Ta4CoP (space group I422), As substituting for P, 1 in 4 / r²SCAN-L (remark: doubtful: it includes the strain energy of another functional's geometry) / substitutional energy: 1.16 eV
trigonal Pt2S3Se3Zr (space group No. 156) / HSE06+D3(BJ) / theoretical largest gap near E_F: 0.288 eV / theoretical electronic gap between occupied and empty levels: 0.288 eV
monoclinic LaNi2ScSn2 (space group No. 12), neutral Sc vacancy (VSc), 24-atom simulation cell / r2SCAN / density of states within about 0.4 eV of the Fermi energy: 0.668 states/eV per atom
orthorhombic B4W (space group No. 71) / LDA / density of states within about 0.4 eV of the Fermi energy: 0.097 states/eV per atom